PBEsol on rescaled r2SCAN geometries run on ruthenium aluminide (space group Pm-3m), free-standing 0.63 nm thick (110) film, thickness: 3 atomic layers, top-side adsorbate: ordered N at 7.9 atoms/nm², temperature: 300 K, transport direction: [001] (remark: not checked against measurements) finished: width-normalised Sharvin conductance G_Sh/W = 6.64 G₀/nm, ballistic Landauer conductance per cross-sectional area G/A = 0.814 ×10¹⁵ S/m², per-area ballistic conductance ratio (G/A)/(G/A)_bulk = 0.636, (σ/τ)/(σ/τ)_bulk at equal constant τ = 0.369, ballistic conductance relative to the clean film along the same crystal direction = 0.751